DFT results

## WMn [Cmmm], (010) surface, 6.4 Å film
DFT-PBEsol results
average nearest-neighbour interatomic distance: 2.529 Å
geometric slab thickness excluding atomic radii: 4.282 Å
shortest interatomic distance: 2.504 Å